- Ta2BaNaO6 [C2/m], nitrogen substituting for oxygen (site 2 of 2), 1 of 18 replaced: GGA-PBEsol electronic density of states near the Fermi level (within about 0.4 eV) 0.146 states/eV per atom
- Hf2La2O5Se2 [I4/mmm], (101) face, 4.0 Å slab: HISS+SOC E_vac − E_VBM 5.70 eV
- Y2S3 [Pnma], As substituting for S (5-fold site), 8.33% As: LDA (remark: doubtful) total spin magnetic moment of the cell 0.371 μ_B, largest on-site spin moment 0.101 μ_B
- PdPt2Sr6, (10-10)-oriented film, ca. 13 Å thick, in the ordered crystal's own setting, outermost Pt sites occupied by Au: MS-B86bl work function φ 2.57 eV
- A15 PtV3 [Pm-3n]: r²SCAN electronic density of states near the Fermi level (within about 0.4 eV) 1.153 states/eV per atom
- Ni5Pd2Co2 [C2/m], (100) face, 5.1 Å slab: HSE electronic density of states near the Fermi level (within about 0.2 eV) 0.235 states/eV per atom, spin polarization near the Fermi level -5.75 %, largest on-site spin moment 2.484 μ_B
- Ni2PtCo2 [R-3m], (10-11) face, 6.7 Å slab: GGA-PBEsol work function φ 4.95 eV
- Zn3AuSr2 [Fmmm], neutral missing zinc atom (site 2 of 2), 36-site supercell, all Δμ = 0 relative to the elemental phases: GGA-PBEsol defect formation energy 0.70 eV
- ε-iron, germanium on a lattice site, 1 of 36 replaced: MACE-MPA-0 (machine-learned potential) substitutional energy 0.20 eV
- Mn3NaO6 [C2/m], (010) face, 8.4 Å slab: GGA-PBEsol magnetic moment per atom 1.00 μB/atom
- Pb3Zr5 [P63/mcm], neutral lead-on-zirconium antisite (5-fold site), Pb-rich case, periodic cell with 32 atoms: GGA-PBEsol defect formation energy 1.30 eV
- Hf5TeSe7 [Cm]: r²SCAN density ρ 8.430 g/cm^3, average nearest-neighbour interatomic distance 2.684 angstrom, lattice parameter a 12.60 angstrom, b 7.539 angstrom, c-axis lattice parameter 9.040 angstrom, β (conventional cell) 133.8 degrees
- CaZn2GaSi [I-4m2]: GGA-PBEsol atomic volume 17.9 Å³ per atom
- Sn2CuPdLa [P21/m], (010) face, 8.9 Å slab: r²SCAN electronic density of states near the Fermi level (within about 0.2 eV) 0.596 states/eV per atom
- potassium pentavanadate [P31m], phosphorus substituting for oxygen (site 1 of 4), 1 of 28 replaced: LDA total spin magnetic moment of the cell 1 μ_B, largest on-site spin moment 0.889 μ_B
- NbW3S7Se [Cm]: HISS electronic density of states near the Fermi level (within about 0.4 eV) 0.194 states/eV per atom
- AlZnFe2 [P4/mmm]: GGA-PBEsol B0 156 GPa
- ordered CoGe0.5Si0.5 [R3], antimony substituting for germanium (site 2 of 2), 1 of 8 replaced: HSE calculated E_LUMO − E_HOMO 0.000 eV
- Mo2Nb2O11 [R-3m], nanosheet, 2 ML: mTASK E_vac − E_VBM 9.17 eV
- Al4Pd3Ir [R3], silicon substituting for aluminum (next to 6 Al, 2 Ir and 5 Pd), 1 of 16 replaced: OFR2 (remark: doubtful: it includes the strain energy of another functional's geometry) substitutional energy 0.44 eV
- silicon carbide [P3m1]: vdW-DF-cx calculated widest band gap in the vicinity of the Fermi level 1.702 eV, calculated E_LUMO − E_HOMO 1.702 eV [expt.: SiC (6H, P63mc): band gap = 3.02 eV]
- Y4Bi3 [I-43d], neutral Bi interstitial, 28-atom cell: GGA-PBEsol electronic density of states near the Fermi level (within about 0.4 eV) 0.795 states/eV per atom
- SnSc2MgSi [Pmc21]: SCAN+rVV10 R at 589 nm 51.98 %, refractive index at 589 nm 3.165, extinction coefficient at 589 nm 3.002, refractive index at 193 nm 1.256, extinction coefficient at 193 nm 2.478
- L12 trinickel aluminide, platinum substituting for nickel, 1 of 24 replaced: r²SCAN electronic density of states near the Fermi level (within about 0.4 eV) 0.606 states/eV per atom, spin polarization near the Fermi level -51.15 %, total spin magnetic moment of the cell 7.328 μ_B, largest on-site spin moment 0.424 μ_B